First-principles data

crystal	case	functional	remark	Δz of HfF4 at 193.33 fs [angstrom]	Δz of HfF4 at 234.68 fs [angstrom]
fluorinated monoclinic HfO2(001), with 7.6 bridging F per nm², then modified (O replaced by 2 F: 0.9 per nm²)	recoil ejection of HfF4 from the surface, kick along the outward normal to the group HfF4 as a whole with ligands that it shared with its neighbours, which has 3 Hf-O and 3 F-Hf bonds to the surface and whose Hf lies 1.70 Å below the highest atom, 1.06 nm² cell at 0 K, one trajectory after a recoil of 12.74 eV	r2SCAN molecular dynamics	may be off, as the trajectory didn't conserve energy well	3.51	4.01